* low-density amorphous InGaZnO4 (4.75 g/cm³), O atom (bonded to 1 In, 1 Ga and 1 Zn at 1.84 to 2.04 Å), defect-free, quenched sample 4: r²SCAN with semicore states (remark: such values missed their lab check; a learned potential made the glass) quadrupole coupling C_Q of ¹⁷O 4.93 MHz